First-principles data

RPBE ΔSCF on r2SCAN+rVV10 geometries gives a surface Cu atom (bonded to 9 Cu, and to Cl of the adsorbate; level with the adsorbate-free surface's top heavy atom; one of 3 alike) beside reacted ClF (split into F (on Cu) and Cl (on Cu)) on clean Cu(111) (coverage 1.14 per nm²) (remark: its lab check passed, but had no case like this; other products may be lower) a BE(Cu 2p3/2) relative to the Fermi edge with single-line experimental calibration of 932.59 eV and a Cu 2p3/2 core-level shift with respect to the substrate line of -0.22 eV.